Calculated properties

Crystal & Space group & Theory & Bulk modulus [GPa] \\
\hline
BeCdZn$_2$Se$_4$ & R3m & PBEsol & 63 \\
YPdAs & F-43m & PBEsol & 106 \\
Rb$_2$CsTcO$_4$ & I$\bar{4}$ & PBEsol & 27 \\
BeZnGe$_2$As$_4$ & I$\bar{4}$ & HISS & 79 \\
Ga$_5$P$_3$Sb$_2$ & I$\bar{4}$m2 & PET-OMat-S (machine-learned potential) & 59 \\
Ga2BP3 & Imm2 & MACE-MPA-0+D3(BJ) (machine-learned potential) & 90 \\
W2TaSi6 & Fmmm & PET-OMAD-S (machine-learned potential) & 201 \\
Cu$_2$STe & R3m & PET-MAD-S 1.6 (machine-learned potential) & 74 \\
Cs$_2$GeS$_3$ & C2/m & PET-MAD-S 1.6 (machine-learned potential) & 16 \\
ScInN$_2$ & P4/nmm & PBEsol & 194 \\
SrAu$_2$Zn & R$\bar{3}$m & optPBE-vdW & 54 \\
Bi2AsSe2 & C2/m & SevenNet-l3i5 (machine-learned potential) & 19 \\